First-principles data

formula	symmetry	system	theory	remark	result
NaSn$_2$As$_2$	R$\bar{3}$m, No. 166	-	PW91	-	density of states within about 0.2 eV of the Fermi energy 0.345 states/eV per atom
LiAg$_2$AsO$_4$	I$\bar{4}$2m, No. 121	-	GGA-PBE	doubtful	density of states within about 0.2 eV of the Fermi energy 0.041 states/eV per atom
InLiO	P4/mmm	-	GGA-PBEsol	-	density of states within about 0.2 eV of the Fermi energy 0.155 states/eV per atom; average Fermi velocity 7.628 10⁵ m/s
WReO6	P4/mmm	+3.6% shear strain between [001] and [100]	rev-vdW-DF2	-	density of states within about 0.2 eV of the Fermi energy 0.163 states/eV per atom; E$_{strained}$ − E$_{unstrained}$ 3.760 meV/atom; shearing stress 2.492 GPa